First-principles data

SiC [P63mc], 6H polytype, in shear on (0001) along [2-1-10], other stresses relaxed / PBEsol (remark: not checked against measurements) / engineering shear strain at the peak stress 28 %
TaC (tantalum carbide) [Fm-3m], in shear on (001) along [110], other stresses relaxed / r2SCAN (remark: not checked against measurements; in r2SCAN an instability sets in before the peak) / engineering shear strain at the peak stress 25.7 %
intermetallic CoSn [P6/mmm], CoSn-type structure, in shear on (0001) along [-12-10], other stresses relaxed / r2SCAN (remark: not checked against measurements; run without spin, though a magnetic state lies lower at the highest stress) / engineering shear strain at the peak stress 28 %
intermetallic CoAl [Pm-3m], in shear on (001) along [100], other stresses relaxed / RPBE (remark: not checked against measurements) / engineering shear strain at the peak stress 28 %